Computed values

Crystal; Space group; Case; Functional; Result
tetragonal Sc4Zr intermetallic; I4/m, No. 87; (1 1 0) surface plane, 15.2 Å film; r²SCAN; electronic density of states near the Fermi level (within about 0.2 eV) 1.403 states/eV per atom
TiAu4; I4/m; (101) surface, 10.1 Å film; SOGGA; electronic density of states near the Fermi level (within about 0.2 eV) 0.613 states/eV per atom
monoclinic Hf2VS4Se2; C2/m, No. 12; isolated sheet, 2 layers; r2SCAN+rVV10; "electronic density of states near the Fermi level (within about 0.2 eV) 0.175 states/eV per atom; degree of spin polarisation around EF 81.54 %; max. atomic spin moment ms 1.159 μB"
Al2Cu intermetallic; -; slab cut parallel to the (010) plane, about 8 Å thick ({110} on the underlying cubic axes), with Ni for the outermost Cu; HISS+SOC; electronic density of states near the Fermi level (within about 0.2 eV) 0.275 states/eV per atom